First-principles data

| crystal | symmetry | theory | rms displacement at 298 K (Sr, a) [Å] | rms displacement at 298 K (Sr, b) [Å] | rms displacement at 298 K (Sr, c) [Å] | rms displacement at 298 K (Bi, a) [Å] | rms displacement at 298 K (Bi, b) [Å] | rms displacement at 298 K (Bi, c) [Å] |
|---|---|---|---|---|---|---|---|---|
| Bi1 N1 O5 Sr1 | Cm | DFT-r2SCAN | 0.103 | 0.107 | 0.097 | 0.085 | 0.104 | 0.095 |